Im-3m Ta(110) on P4/mmm MnPt(101) by r2SCAN+rVV10 => ideal work of separation (W_sep) 4.34 J m⁻², shortest interatomic distance across the interface 2.58 angstrom, contact potential difference Φ(film) − Φ(substrate) -0.02 eV
tetragonal HfSiS(001) on top of rhombohedral CdCN₂(011̄2) by r2SCAN+rVV10 => shortest interatomic distance across the interface 2.43 angstrom, interfacial dipole 0.72 eV
Ta₂O₅ on InGaAs₂ by r2SCAN with hybrid band edges (remark: a learned potential made the glass; this method failed its lab check) => electron barrier height 2.095 eV, hole barrier height 3.063 eV
c-BN(001)–VPt₃ interface by r2SCAN with HSE06 band edges (remark: this method failed its lab check) => Schottky barrier to the conduction band 3.31 eV, Schottky barrier to the valence band 2.48 eV
Cr(110) coating on Na₂O(111) by r2SCAN+rVV10 => vertical distance across the interface 2.99 angstrom
In_Ga substitutional defect at the interface between Pd(001) and GaAs(001), 0.78×10¹⁴ atoms/cm² by r²SCAN (remark: an idealized interface; this method failed its lab check on Si and Ge) => interfacial segregation energy relative to bulk GaAs -0.08 eV, n-SBH shift relative to the undoped interface 0.02 eV
orthorhombic Sr₃GeO(100) on top of half-Heusler NbFeSb(110) by r2SCAN+rVV10 => ideal work of separation (W_sep) 1.43 J m⁻², shortest interatomic distance across the interface 2.34 angstrom, interfacial dipole -2.13 eV
RuZr on amorphous SiO2 by r²SCAN (remark: a learned potential made the glass) => EWF 3.738 eV, electrode work function (WF) after interface cleavage 3.303 eV